Crystal & Symmetry & System & Functional & Remark & Result \\
\hline
alpha-quartz silicon(IV) oxide & - & complex of an aluminum substitutional on silicon and interstitial fluorine, in its lowest form at each charge & HSEsol & the pair may not be bound; not checked against measurements & ε(-/2-) − E_v 3.43 eV; dε(-1/-2)/dP, referenced to the VBM 6 meV/GPa; linear pressure coefficient of E_CBM − ε(-1/-2) 98 meV/GPa \\
periclase (magnesium monoxide) & - & germanium substitutional on magnesium, net spin 1 μB at charge +1 and 0 μB at charge 0 & HISS & one charge is never the lowest (negative U); this method missed its lab check & ε(+/0) − E_v 4.33 eV; E_c − ε(+/0) 3.48 eV \\
c-elemental silicon & - & complex of substitutional tin and substitutional zinc, in its lowest form at each charge & r2SCAN & the spin is unsure & ε(0/-) − E_v 0.28 eV; dε(0/-1)/dP, referenced to the VBM 2 meV/GPa; linear pressure coefficient of E_CBM − ε(0/-1) -20 meV/GPa \\
B4C & Cm & interstitial Ar & DD-RSH-CAM & the carriers may be the host's own; a lower state may be missing; the guest may have taken a host atom's site; this method missed its lab check & ε(2+/0) − E_v 1.59 eV; E_c − ε(2+/0) 2.43 eV; ε(0/2-) − E_v 3.07 eV; E_c − ε(0/2-) 0.94 eV \\
galena (lead monosulfide) & - & platinum substitutional on lead & r²SCAN+rVV10 with HSE06 band edges & spin-orbit coupling matters here, and is left out; less sure for a partly filled d or f shell; a charge may not be stable; this method missed its lab check & ε(2+/0) − E_v 0.13 eV; E_c − ε(2+/0) 0.67 eV \\
hafnium zirconate (HfZrO4) & P-1, no. 2 & silver substitutional on hafnium, an ordered alloy & DD-RSH-CAM & less sure for a partly filled d or f shell & ε(+/-) − E_v 2.05 eV; E_c − ε(+/-) 4.47 eV; ε(-/2-) − E_v 2.39 eV; E_c − ε(-/2-) 4.14 eV; ε(2-/3-) − E_v 3.38 eV; E_c − ε(2-/3-) 3.15 eV \\
monoclinic hafnium(IV) oxide & - & complex of a sulfur substitutional on oxygen and interstitial hydrogen, on the O site with 3 Hf neighbours at a mean 2.08 Å, net spin 0 μB at charge +3 and 1 μB at charge +2 & HSE06 & it has rearranged away from the named sites; one charge is never the lowest (negative U) & ε(3+/2+) − E_v 2.33 eV; E_c − ε(3+/2+) 3.39 eV \\
Ge4SeS3 & P-1 & Bi on S's site, an ordered alloy, on the 2i site with 3 Ge neighbours at a mean 2.43 Å & DD-RSH-CAM & may be too deep; spin-orbit coupling matters here, and is left out; a charge may not be stable; this method missed its lab check & ε(+/0) − E_v 0.32 eV; E_c − ε(+/0) 1.25 eV; ε(0/-) − E_v 0.54 eV; E_c − ε(0/-) 1.03 eV \\
Ga7AlAs8 & F-43m & Ba on Ga's site, an ordered alloy, on the 24g site with 4 As neighbours at a mean 2.46 Å & HSE06 & spin-orbit coupling matters here, and is left out; not checked against measurements & ε(0/-) − E_v 0.67 eV; E_c − ε(0/-) 0.81 eV \\
α-gallium mononitride & - & complex of a sulfur substitutional on nitrogen and a nitrogen-site vacancy, net spin 1 μB at charge +1 and 0 μB at charge 0 & HISS & this method missed its lab check & ε(+/0) − E_v 2.96 eV; E_c − ε(+/0) 1.10 eV \\
substitutional point defect Nb_N in an unsupported h-BN monolayer & - & - & dielectric-dependent range-separated hybrid r²SCAN & the same atoms are lower as another defect; such values missed their lab check & ε(+/0) − E_v 2.97 eV; defect level ε(+1/0) with respect to the vacuum level -4.88 eV; ε(0/-) − E_v 5.61 eV; defect level ε(0/-1) with respect to the vacuum level -2.24 eV \\
an extra Ag atom in silicon-rich hydrogenated amorphous silicon nitride (SiN:H) with 13% H & - & mean over cells' lowest sites & HSE06 on r²SCAN geometries & not checked against measurements; the glass is a bond-switching model & ε(+/-) − E_v 1.63 eV \\
isolated zirconium adatom on an unsupported 2H-MoTe2 monolayer & - & - & HSE06 & the same atoms are lower as another defect; such values missed their lab check & ε(0/-) − E_v 1.39 eV; E_c − ε(0/-) 0.18 eV; defect level ε(0/-1) with respect to the vacuum level -3.82 eV \\
monoclinic indium aluminum nitride InAl7N8 & Cm, no. 8 & boron substitutional on indium, an ordered alloy & HSE06 & the host's gap may be too narrow & ε(+/0) − E_v 0.60 eV; E_c − ε(+/0) 3.94 eV \\
antiferrodistortive strontium titanium trioxide & - & iridium substitutional on titanium, net spin 2 μB at charge +1 and 1 μB at charge 0 & DD-r²SCAN & depends on the cell's size; may include a distortion of the host itself & ε(+/0) − E_v 1.85 eV; E_c − ε(+/0) 1.90 eV \\
3R-moly disulfide & - & lithium substitutional on molybdenum & HSE06 & - & ε(0/-) − E_v 0.11 eV; E_c − ε(0/-) 1.19 eV; ε(-/2-) − E_v 0.73 eV; E_c − ε(-/2-) 0.57 eV \\